| formula | case | method | remark | energy relative to the bulk rutile (P42/mnm) phase [meV per cation] |
|---|---|---|---|---|
| (100)-cut slab of alpha-PbO2-type TiO2 (Pbcn) with 2 cationic layers and vacuum on both sides | indices based on a 4.5 × 5.5 × 4.9 Å unit cell, bare surfaces | r2SCAN+rVV10 | not checked against measurements; the film left that phase as it relaxed, and what it became depends on the search; these methods wrongly put other TiO2 phases below rutile | 1307.5 |